Calculated properties

## monoclinic hafnium(IV) oxide (P21/c, monoclinic), point defect Ti_{i}, charge -1, spin 1/2, about C1 symmetry
DD-PBE0 on HSE06 geometries results
net spin on all the Hf atoms: 0.32 electrons
net spin on all the O atoms: 0.21 electrons
net spin on all the Ti atoms: 0.47 electrons